Simulation summary

According to HSE06 hybrid DFT, O6 Pb2 Ti1 Zr1 (space group No. 25) has a calculated band gap of 3.69 eV.
At the GGA-PBEsol level, Ce2 In1 O6 Ru1 (space group No. 123) (remark: doubtful) shows a calculated band gap of 0.00 eV.